Computed values

Q: What does LAK on r2SCAN geometries give for an In atom (bonded to 5 O and 1 H; to 6 O without the defect; 2.06 Å from the defect) at interstitial H (charge -1; as H on metal; nearest metals Ga at 1.6 Å, In at 2.1 Å, In at 2.7 Å, Zn at 3.3 Å and In at 3.4 Å) in amorphous form of InGaZnO4 (remark: such values missed their lab check, which had only other elements; a learned potential made the glass; usually not the lowest form at this charge)?
A: The ¹¹⁵In C_Q is -156 MHz.